r2SCAN+rVV10 predicts that a surface Zn atom (bonded to 3 O, and to S of the adsorbate; 0.2 Å above the adsorbate-free surface's top heavy atom) beside reacted EtSH (split into C2H5S (on Zn) and H (on O)) on wurtzite (B4) ZnO with a bare (10-10) surface (coverage 0.75 per nm²) (remark: other products may be lower) has a smallest bond length d(Zn–O) of 1.90 Å, a d_max(Zn–O) of 2.07 Å and a zinc–sulfur bond distance to the adsorbate of 2.26 Å.
r2SCAN+rVV10 gives a surface Zn atom (bonded to 4 O; 2.5 Å below the adsorbate-free surface's top heavy atom) beside the adsorbed product of the step O-In(acac)2* + H2O → O-In(OH)(acac)* + Hacac (earlier: In(acac)3 binds at O-H and loses acac as Hacac) on am-InGaZnO4 with a surface OH concentration of 6.9 per nm² (coverage 0.86 per nm²) (remark: one small patch, and a learned potential made the glass; the surface is metastable, as it has a lower form; the product may have lower forms) a smallest bond length d(Zn–O) of 1.89 Å and a d_max(Zn–O) of 2.02 Å.